* monoclinic HfO2 (space group P21/c), C on O's site next to Si on Hf's site, on the O site with 4 Hf neighbours at a mean 2.20 Å, net spin 1 μB at charge -1 and 0 μB at charge -2: HSE (remark: one charge is never the lowest (negative U); such values missed their lab check) FWHM at 0 K of the luminescence from electron capture by a centre of charge -1 0.52 eV
* wurtzite beryllium monoxide, F on the O site (F_{O}), net spin 1 μB at charge -2 and 0 μB at charge -3, in a metastable form at charge -3: HISS (remark: one charge is never the lowest (negative U); such values missed their lab check) PL FWHM (0 K, hole capture, initial charge -3) 0.71 eV